Cu2AgPt [R3m, #160] by EAM (force field) -> elastic constant C44 32.51 GPa, isotropic Poisson ratio (VRH) 0.370, aggregate compressional wave velocity V_P 3.891 km s⁻¹, transverse wave speed c_T in a polycrystalline solid 1.766 km s⁻¹, Debye temperature from elastic constants 246.8 K